Computed values

Formula  Symmetry  System  Theory  Remark  Barrier to splitting gaseous H2S in r2SCAN [eV]
Sr3Pd4In4  I-43m  (110) surface  the study of a molecule's splitting in DFT (r2SCAN, on a path from the gas that only a learned potential relaxed)  on the Pd side of (110)  0.00